Computed values

| Compound | Space group | Case | Method | Remark | Result |
|---|---|---|---|---|---|
| Al3In5PSb7 | Pm | neutral In vacancy (VIn) (site 5 of 5), 32-atom cell, chemical potentials of the pure elements | DFT-LDA | doubtful: it includes the strain energy of another functional's geometry | E_form 2.38 eV |
| (11-20)-oriented CIrV2 surface | R3m | slab thickness = 8.5 Å | hybrid DFT (HSE06) | - | calculated bandgap 0.00 eV |
| (110)-oriented Co4Ni3 surface | Immm | slab thickness = 4.0 Å | PBEsol+SOC | - | electronic density of states near the Fermi level (within about 0.2 eV) 1.193 states/eV per atom; largest local spin magnetic moment μ_spin 1.771 μB; maximum absolute site-resolved orbital moment m_orb 0.086 μB |
| Rh3Ti | P6_3/mmc | - | hybrid DFT (HSE06) | - | electronic density of states near the Fermi level (within about 0.2 eV) 0.570 states/eV per atom |
| Bi6CaSr | P4/mmm | neutral Ca vacancy (VCa), supercell of 32 atoms | DFT (r2SCAN) | - | average outward breathing displacement of the defect's nearest neighbours -0.112 Å; maximum host-atom displacement Δr_max 0.155 Å |
| (010)-oriented AgAl6Cu2Ni surface | Cm | slab thickness = 4.1 Å | PET-OMat-S (machine-learned potential) | - | specific surface energy 1.08 J m-2 |
| CdCl2SSn | Cmcm | ultrathin sheet, 1 monolayer | hybrid DFT (HSE06) | doubtful | effective mass of electrons 0.61 m0 |
| D022 Al3V | - | Gd dopant on a vanadium site (Gd_V), 1 of 9 replaced | DFT (PBEsol) | - | electronic density of states near the Fermi level (within about 0.4 eV) 0.345 states/eV per atom; electron spin polarization in an energy window around E_F -3.96 % |